First-principles data

formula & space group & system & functional & result & experiment \\
\hline
Pd8AuAl2(112) surface & C2/m, no. 12 & - & r2SCAN & electron work function 4.93 eV & - \\
LiSm2YTe5 & Cmc21 & - & r2SCAN+rVV10 & enthalpy of formation -1.60 eV/atom & - \\
CoPdGe2 & P2_1/m, no. 11 & - & r2SCAN & computed band gap 0.00 eV & - \\
Zn3FeO4 & Pmc2_1, no. 26 & - & r2SCAN+U & enthalpy of formation -1.62 eV/atom & - \\
(AsF3)(BF3) & P1, no. 1 & - & r2SCAN+rVV10 & mean atomic volume 13.8 Å3/atom & - \\
Fe2TiSb(221) surface & Fm-3m, no. 225 & - & r2SCAN & E_surf 1.65 J m-2 & - \\
Pd2O3 & Cmmm, no. 65 & - & r2SCAN & enthalpy of formation -0.51 eV/atom & - \\
Cr2Ga(01-11) surface & P-3m1, no. 164 & - & r2SCAN+rVV10 & electron work function 4.49 eV & - \\
Y2Ti2O7 & C2/m, no. 12 & - & PBEsol & D_calc 4.00 g/cm3; formation energy ΔEcp relative to the most competing phases 45 meV per atom & Y2Ti2O7 (Fd-3m): density 5030 kg/m³ \\
Ge3As2Se3 & R-3m, no. 166 & NSP calculation & r2SCAN+rVV10 & computed band gap 0.00 eV & - \\
Ag2Se & P4/nmm, no. 129 & - & r2SCAN & ε∞ (r2SCAN) 6.79 & - \\
V2CoBeB6 & Amm2, no. 38 & - & r2SCAN & incompressibility 271 GPa & - \\